Within DFT-HSE06, cerium substituting for tungsten in scheelite-type BaWO4 (site fraction 1/4) is found to have a substitution energy of 3.12 eV.
Within DFT-PBEsol, Nb4CrN5 [I4/m] is found to have a lattice parameter a of 6.870 Å, a unit cell dimension c of 4.306 Å, a theoretical density of 8.068 g/cm3, a mean nearest-neighbor separation of 2.105 Å and a minimum atomic pair distance r_min of 2.048 Å.